DFT results

wurtzite gallium nitride, point defect Mn_Ga, q = +1, S = 3/2, approximate Cs symmetry by HSE06 -> N↑ − N↓ summed over all Ga atoms 0.10 electrons, N↑ − N↓ summed over all Mn atoms 3.11 electrons, N↑ − N↓ summed over all N atoms -0.21 electrons